Simulation summary

formula  symmetry  system  theory  remark  result
Gd6BiO12  R-3  neutral O_i center, 38 atoms/cell  HISS  -  total spin magnetic moment of the cell 82 μB; largest single-site spin moment (m_max) 6.916 μB
Cu2HgSnTe4  I-42m  Mo_Hg center, on 1 of 4 sublattice sites  HSE06  doubtful  total spin magnetic moment of the cell 2 μB
iron(IV) chloride  Cmmm  neutral V_Fe center, 40 atoms/cell  SCAN+rVV10  -  total spin magnetic moment of the cell 6.001 μB; largest single-site spin moment (m_max) 3.283 μB
delafossite copper aluminum dioxide  R-3m  Ir_Cu center, on 1 of 16 sublattice sites  r²SCAN+rVV10  -  total spin magnetic moment of the cell 2 μB; largest single-site spin moment (m_max) 0.923 μB
Y2NiF8  C2/m  neutral F vacancy (next to 1 Ni and 1 Y), 33-atom cell  r²SCAN+rVV10  -  total spin magnetic moment of the cell 5 μB; largest single-site spin moment (m_max) 1.754 μB
betaII-dilithium manganese silicate  -  Fe_Mn center, on 1 of 4 sublattice sites  vdW-DF-cx  -  total spin magnetic moment of the cell 19 μB; largest single-site spin moment (m_max) 4.438 μB
Zr2TiS6  P-3m1  N_S center (site 2 of 3), on 1 of 24 sublattice sites  r²SCAN+D3(BJ)  doubtful  total spin magnetic moment of the cell 0.333 μB; largest single-site spin moment (m_max) 0.052 μB
ScCuZrSe4  Imma  Ti_Sc center, on 1 of 4 sublattice sites  OFR2  doubtful: the moment doesn't fit the electron count, so bands are partly filled on this k-mesh  total spin magnetic moment of the cell 0.671 μB; largest single-site spin moment (m_max) 0.456 μB